Computed values

formula & space group & system & functional & remark & result \\
\hline
NbMoSi & Ima2 & - & TPSS & - & electronic density of states near the Fermi level (within about 0.2 eV) 0.826 states/eV per atom \\
LaCo2Ge2 & I4/mmm & - & LDA+U & - & electronic density of states near the Fermi level (within about 0.2 eV) 0.909 states/eV per atom \\
In₂AlGaS₄ & I4̄2m & using the In₂AlGaSe₄ cell parameters & r2SCAN+SOC & - & electronic density of states near the Fermi level (within about 0.2 eV) 0.109 states/eV per atom \\
TiNbAu & P4/nmm & external pressure of 8 GPa & r2SCAN+SOC & - & electronic density of states near the Fermi level (within about 0.2 eV) 0.840 states/eV per atom \\
La₂RhGe & Amm2 & - & PBEsol & - & electronic density of states near the Fermi level (within about 0.2 eV) 0.888 states/eV per atom; average electron speed at the Fermi level 2.882 10⁵ m/s; G_Hill 17.83 GPa; Young's modulus E in the Hill approximation 49.45 GPa; intraband plasma frequency ωp (isotropic average) 3.147 eV; (ρλ)_avg over directions 15.44 10⁻¹⁶ Ω m² \\
Ta₂GeSi₃ & C2 & - & HSE06 & - & electronic density of states near the Fermi level (within about 0.2 eV) 0.199 states/eV per atom \\
AgNi₂Co₃ & P4/mmm & - & HSE06 & - & electronic density of states near the Fermi level (within about 0.2 eV) 0.367 states/eV per atom; electron spin polarization in an energy window around EF -48.06 %; largest local magnetic moment (spin contribution) 2.247 μB \\
Ti6Cd2Cu & Fmmm & +2.25% uniaxial strain along [010], other dimensions held & HISS & - & electronic density of states near the Fermi level (within about 0.2 eV) 0.332 states/eV per atom \\
PtIn₂ & Fm3̄m & uniaxial strain ∥ [110]: +2.25% & HSE03+SOC & - & electronic density of states near the Fermi level (within about 0.2 eV) 0.351 states/eV per atom; average electron speed at the Fermi level 12.01 10⁵ m/s; E_strained − E_unstrained 3.740 meV atom⁻¹; uniaxial stress (tension positive) 2.246 GPa \\
CoNi5 & P4/mmm & - & r2SCAN & - & electronic density of states near the Fermi level (within about 0.2 eV) 1.064 states/eV per atom; electron spin polarization in an energy window around EF -75.72 %; largest local magnetic moment (spin contribution) 1.983 μB \\
LiSnP & P6₃mc & using the LiZnP cell parameters & PBEsol & doubtful & electronic density of states near the Fermi level (within about 0.2 eV) 0.336 states/eV per atom \\
V2Co & I4/mcm & - & r2SCAN-L & - & electronic density of states near the Fermi level (within about 0.2 eV) 1.150 states/eV per atom \\
ZnScSe₂ & R3̄m & using the MgScSe₂ cell parameters & HSE06 & - & electronic density of states near the Fermi level (within about 0.2 eV) 0.399 states/eV per atom; average electron speed at the Fermi level 4.088 10⁵ m/s \\
rock-salt beryllium telluride & - & - & r2SCAN+rVV10 & - & electronic density of states near the Fermi level (within about 0.2 eV) 0.273 states/eV per atom; average electron speed at the Fermi level 6.890 10⁵ m/s; relative energy vs. the sphalerite-type polymorph 561.1 meV atom⁻¹ \\
CaCu₂Sn₂ & C2/m & uniaxial strain ∥ [001]: -1.5% & r2SCAN & - & electronic density of states near the Fermi level (within about 0.2 eV) 0.362 states/eV per atom; E_strained − E_unstrained 1.430 meV atom⁻¹; uniaxial stress (tension positive) -1.445 GPa \\
InSn & P6₃/mmc & - & PBEsol & - & electronic density of states near the Fermi level (within about 0.2 eV) 0.507 states/eV per atom \\